First-principles data

crystal, symmetry, system, method, remark, formation energy [eV], expt.
hexagonal WSi2, P6222, "neutral F interstitial, 27-atom cell, W-rich", DFT-r2SCAN, -, 2.8, -
SnTiS3Se, P3m1, "neutral Sn interstitial, 24-atom cell, from the pure elements", PBE+D3(BJ), "doubtful: the cells may differ in a second way, such as a distortion that only some of them made, so their differences needn't come from the stated change", 0.0, -
fcc titanium, -, "neutral vacancy, 27-atom cell, from the pure elements", revTPSS, doubtful: it includes the strain energy of another functional's geometry, 2.4, Ti (P63/mmc): vacancy formation energy 1.27 eV
Al9Sr5, R-3m, "neutral Al vacancy (3-fold site), 28-atom cell, Sr-rich", DFT-PBE, -, 0.9, -